Calculated properties

pilsenite (Bi4Te3) by r2SCAN+rVV10 -> photon-energy span of the hyperbolic band 0.00 eV, chroma √(a*² + b*²) 3, L* 88, a* -3, CIELAB b* -2, integrated solar absorptance A_sol of an optically flat surface 34 %
Li-Mg-In compound LiMg2In2 [I4/mmm, No. 139] by r2SCAN -> photon-energy span of the hyperbolic band 0.00 eV, chroma √(a*² + b*²) 3, L* 92, a* 0.00, CIELAB b* -3, smallest principal plasma frequency ħω_p 6.64 eV